Simulation summary

r2SCAN+rVV10 gives Sr$_{4}$CeTh$_{3}$P$_{8}$ [R$\bar{3}$m] an average Sr Bader charge of 1.44 e, an average Ce Bader charge of 1.75 e, an average Th Bader charge of 2.09 e and an average P Bader charge of -1.72 e.